F-terminated monoclinic HfO2(001) (7.6 bridging F/nm²), surface Hf atom (bonded to 4 O and 2 F, and to C of the adsorbate; 1.0 Å below the adsorbate-free surface's top heavy atom) beside intact adsorbed Ru(EtCp)2, surface coverage 0.95 nm⁻² | HSE06 ΔSCF on r²SCAN+rVV10 geometries (remark: its lab check passed, but had no case like this; one of several forms of this termination; the surface is metastable, as it has a lower form; its calibration, in a metal, may not carry over; less sure, as electrons probably drifted into a level that the hole pulls down; less sure for a transition metal in a compound) | Hf 4f7/2 BE (vs. E_vac of the adsorbate-free surface, one-point calibration to experiment): 22.64 eV